Simulation summary

When Ba4SrH4(CN2)3 (space group P4/mbm) (gap: HSE06, wavelength: 589, thickness: 500) is calculated with r²SCAN with independent particles and HSE06's gap, the variation of the optical absorption onset with polarisation is 0.11 eV, the absorption coefficient at 589 nm is 0.00 per μm, the maximum theoretical power conversion efficiency (PCE) of a solar absorber layer 500 nm thick is 0.3 %, the ion-clamped dielectric constant within the independent-particle approximation (IPA) is 3.62 and the Abbe number is 23.9.
When CaGe2O5 (space group Pbam) (gap: HSE06, wavelength: 589, thickness: 500) is calculated with r²SCAN with independent particles and HSE06's gap, the variation of the optical absorption onset with polarisation is 0.12 eV, the absorption coefficient at 589 nm is 0.00 per μm, the maximum theoretical power conversion efficiency (PCE) of a solar absorber layer 500 nm thick is 0.0 %, the ion-clamped dielectric constant within the independent-particle approximation (IPA) is 3.44 and the Abbe number is 50.5.
When Cu₁₂Ga₅Al₇S₂₄ (space group P1) (gap: HSE06, wavelength: 589, thickness: 500) is calculated with r²SCAN with independent particles and HSE06's gap, the variation of the optical absorption onset with polarisation is 0.09 eV, the absorption coefficient at 589 nm is 0.00 per μm, the maximum theoretical power conversion efficiency (PCE) of a solar absorber layer 500 nm thick is 5.9 %, the ion-clamped dielectric constant within the independent-particle approximation (IPA) is 5.96 and the Abbe number is 12.8.
We ran r²SCAN with independent particles and HSE06's gap on wurtzite boron monophosphide (gap: HSE06, wavelength: 589, thickness: 500) and found that its variation of the optical absorption onset with polarisation is 0.45 eV, its absorption coefficient at 589 nm is 0.00 per μm, its maximum theoretical power conversion efficiency (PCE) of a solar absorber layer 500 nm thick is 0.1 % and its ion-clamped dielectric constant within the independent-particle approximation (IPA) is 8.01. In experiments on BP (zincblende, F-43m), the electronic permittivity is 8.6.
When MgBe₂(PO₄)₂ (space group C2/c) (gap: HSE06, wavelength: 589, thickness: 500) is calculated with r²SCAN with independent particles and HSE06's gap, the variation of the optical absorption onset with polarisation is 0.28 eV, the absorption coefficient at 589 nm is 0.00 per μm, the maximum theoretical power conversion efficiency (PCE) of a solar absorber layer 500 nm thick is 0.0 %, the ion-clamped dielectric constant within the independent-particle approximation (IPA) is 2.43 and the Abbe number is 92.6.
When Ga₈Ti₈O₂₇S (space group P1) (gap: HSE06, wavelength: 589, thickness: 500) is calculated with r²SCAN with independent particles and HSE06's gap, the variation of the optical absorption onset with polarisation is 0.68 eV, the absorption coefficient at 589 nm is 0.00 per μm, the maximum theoretical power conversion efficiency (PCE) of a solar absorber layer 500 nm thick is 0.0 %, the ion-clamped dielectric constant within the independent-particle approximation (IPA) is 3.93 and the Abbe number is 26.6.
We ran r²SCAN+rVV10 with independent particles and HSE06's gap on RbSbS3 (space group P21) (gap: HSE06, wavelength: 589, thickness: 500) and found that its variation of the optical absorption onset with polarisation is 0.20 eV, its absorption coefficient at 589 nm is 0.00 per μm, its maximum theoretical power conversion efficiency (PCE) of a solar absorber layer 500 nm thick is 8.6 % and its ion-clamped dielectric constant within the independent-particle approximation (IPA) is 5.50.
When ScIn7O12 (space group R-3) (gap: HSE06, wavelength: 589, thickness: 500) is calculated with r²SCAN with independent particles and HSE06's gap, the variation of the optical absorption onset with polarisation is 0.03 eV, the absorption coefficient at 589 nm is 0.00 per μm, the maximum theoretical power conversion efficiency (PCE) of a solar absorber layer 500 nm thick is 1.8 %, the ion-clamped dielectric constant within the independent-particle approximation (IPA) is 4.04 and the Abbe number is 22.9.
When lanthanum yttriate (space group R3̄) (gap: HSE06, wavelength: 589, thickness: 500) is calculated with r²SCAN with independent particles and HSE06's gap, the variation of the optical absorption onset with polarisation is 0.04 eV, the absorption coefficient at 589 nm is 0.00 per μm, the maximum theoretical power conversion efficiency (PCE) of a solar absorber layer 500 nm thick is 0.0 %, the ion-clamped dielectric constant within the independent-particle approximation (IPA) is 3.70 and the Abbe number is 39.7.
We ran r²SCAN+U with independent particles and HSE06's gap on lithium nickel vanadate (space group P4₁22) (gap: HSE06, wavelength: 589, thickness: 500) and found that its variation of the optical absorption onset with polarisation is 0.06 eV, its absorption coefficient at 589 nm is 0.00 per μm, its maximum theoretical power conversion efficiency (PCE) of a solar absorber layer 500 nm thick is 0.1 %, its ion-clamped dielectric constant within the independent-particle approximation (IPA) is 4.74 and its Abbe number is 20.0.
We ran r²SCAN with independent particles and HSE06's gap on Mg₇RuMo₁₆O₅₆ (space group P1) (gap: HSE06, wavelength: 589, thickness: 500) and found that its variation of the optical absorption onset with polarisation is 0.18 eV, its absorption coefficient at 589 nm is 0.00 per μm, its maximum theoretical power conversion efficiency (PCE) of a solar absorber layer 500 nm thick is 13.1 % and its ion-clamped dielectric constant within the independent-particle approximation (IPA) is 3.89.